Relaxed structures from a DFT study of the aqueous cleavage of the Si-Si bond of SiH3-SiH3 (a cluster model of silicon) by HF2⁻; 4 further explicit waters

They can include metastable forms and fragments. Learned potentials proposed many of the starting structures.

The reactants' complex (2 F, 15 H, 4 O and 2 Si atoms, charge -1, singlet), relaxed in B3LYP-D4 in a continuum of water:
23
pbc="F F F"
Si 1.85 1.744 -0.936
Si -0.126 2.526 -1.934
F 1.137 -0.891 2.488
F 0.559 -2.819 1.388
O -0.734 0.938 1.803
O -2.192 -2.634 1.426
O -1.857 -0.423 -0.354
O 0.211 -2.125 -1.182
H 1.709 0.337 -0.487
H 2.969 1.816 -1.912
H 2.199 2.585 0.24
H -0.614 1.564 -2.957
H -1.192 2.738 -0.923
H 0.144 3.826 -2.607
H 0.875 -1.809 1.972
H -0.001 0.341 2.079
H -0.334 1.817 1.723
H -1.227 -2.798 1.483
H -2.243 -1.865 0.817
H -1.107 -0.932 -0.736
H -1.446 0.135 0.344
H 1.007 -1.656 -1.475
H 0.414 -2.416 -0.261

The products' complex (2 F, 15 H, 4 O and 2 Si atoms, charge -1, singlet), relaxed in B3LYP-D4 in a continuum of water:
23
pbc="F F F"
Si 1.64 1.652 -1.773
Si -1.578 -0.862 -1.488
F 1.57 1.306 0.05
F 1.699 1.976 -3.487
O -0.651 1.785 1.462
O -1.704 -0.569 2.372
O 2.411 -1.035 1.201
O 0.12 -2.529 1.833
H 2.279 0.322 -1.939
H 2.475 2.838 -1.454
H 0.159 1.766 -1.745
H -2.424 -2.059 -1.247
H -2.223 0.322 -0.873
H -1.445 -0.65 -2.951
H 2.094 -0.214 0.771
H -0.167 -2.998 1.035
H -0.241 -1.08 -0.895
H -1.351 0.286 2.014
H -2.566 -0.686 1.946
H -1.272 2.205 0.847
H 0.159 1.619 0.924
H -0.582 -1.849 1.994
H 1.597 -1.548 1.404

An intermediate (2 F, 15 H, 4 O and 2 Si atoms, charge -1, singlet), relaxed in B3LYP-D4 in a continuum of water:
23
pbc="F F F"
Si -0.109 -0.239 2.016
Si -2.505 0.24 1.978
F 1.777 -0.592 1.991
F 2.131 -1.867 -1.767
O 1.308 2.015 -1.153
O 2.746 -0.09 -0.342
O -1.141 0.928 -1.633
O -0.521 -1.68 -2.193
H -0.098 -0.76 3.412
H 0.255 1.185 1.768
H -0.201 -1.196 0.879
H -2.968 0.81 0.659
H -3.428 -0.931 2.178
H -2.998 1.255 2.972
H -0.955 -0.026 -1.823
H 1.225 2.656 -0.431
H 0.391 1.659 -1.288
H 2.411 -0.293 0.58
H 2.236 0.719 -0.637
H -1.745 0.923 -0.872
H 2.419 -1.043 -1.101
H 0.452 -1.781 -2.071
H -0.683 -1.894 -3.124

An intermediate (2 F, 15 H, 4 O and 2 Si atoms, charge -1, singlet), relaxed in B3LYP-D4 in a continuum of water:
23
pbc="F F F"
Si -0.734 -0.198 1.948
Si -3.149 0.207 -0.567
F 0.661 -0.605 2.749
F 0.87 1.934 -2.015
O 2.711 -0.867 0.698
O 2.667 1.773 -0.038
O 1.004 -2.033 -1.082
O -0.357 -0.058 -2.282
H -0.324 0.924 1.087
H -1.096 -1.432 1.23
H -1.661 0.172 3.034
H -4.175 1.339 -0.572
H -4.129 -0.933 -0.302
H -2.735 0.392 0.906
H 1.626 -1.633 -0.419
H 2.248 -0.894 1.552
H 2.709 0.093 0.45
H 1.993 1.861 -0.754
H 2.321 2.304 0.696
H 0.388 -2.567 -0.557
H 0.286 0.998 -2.131
H -1.258 0.023 -1.809
H 0.132 -0.801 -1.821
